Computed values

Within DD-PBE0, hydrogen interstitial (H_i) in amorphous In-Sn oxide with In:Sn = 5:1 (remark: a learned potential made the glass; not checked against measurements) is found to have a standard deviation over sites of the transition level (+1/-1, counting only the hydride at -1) of 0.24 eV.